Calculated properties

NaLiCoCl₄ in C2 was studied in r2SCAN+U+rVV10, where its energy separation between the spin-up and spin-down valence band maxima equals 0.05 eV and its width of the fully spin-polarized energy window above the CBM equals 1.73 eV.

Within DFT (r2SCAN), MgAgAu in Imm2 is found to have a plasma frequency of 8.24 eV, an rms electron group velocity at E_F of 12.5 ×10⁵ m/s, a ρ·λ of 9.28 ×10⁻¹⁶ Ω m², an ω_p,min of 7.98 eV, a highest plasma frequency ω_p in any direction of 8.54 eV and a best-axis ρλ of 8.66 ×10⁻¹⁶ Ω m².

Within r2SCAN+rVV10, C₃₂H₂₈Co₃N₆O₁₀ in P1̄ is found to have an average Bader volume of N of 13.6 Å^3, an average Bader volume of H of 5.9 Å^3, an average Bader volume of Co of 10.5 Å^3, an average Bader volume of C of 9.5 Å^3 and an average Bader volume of O of 16.1 Å^3.

Within r2SCAN+rVV10, Tl₃Pu₂VSe₆ in C2/m is found to have a D(E_F) of 0.27 per eV per atom.

K2PdSe2 in Immm was studied in r2SCAN+rVV10, where its E_hull equals 0.0 meV/atom, its cohesive energy of the solid equals 3.39 eV/atom and its volumetric mass density equals 4.30 g/cm3.

Within DFT (r2SCAN), Pd₁₃In₂ in P1̄ is found to have a plasma frequency of 3.66 eV, an rms electron group velocity at E_F of 2.50 ×10⁵ m/s, a ρ·λ of 12.0 ×10⁻¹⁶ Ω m², an ω_p,min of 3.35 eV, a highest plasma frequency ω_p in any direction of 3.97 eV and a best-axis ρλ of 10.2 ×10⁻¹⁶ Ω m².

Rb₂PbSi₂O₇ in C2/c was studied in r2SCAN shifted to the HSE06 gap, where its zero-frequency electronic refractive index equals 1.76, its ε_∞ equals 3.09, its index of refraction n for 589 nm light equals 1.79, its Δn(λ → ∞) equals 0.012, its birefringence (λ = 589 nm) equals 0.014 and its ν_d equals 31.

C₁₂H₁₂N₄S₂ in P2₁/c was studied in r2SCAN+rVV10, where its average Bader volume of C equals 9.7 Å^3, its average Bader volume of H equals 6.2 Å^3, its average Bader volume of N equals 15.7 Å^3 and its average Bader volume of S equals 25.7 Å^3.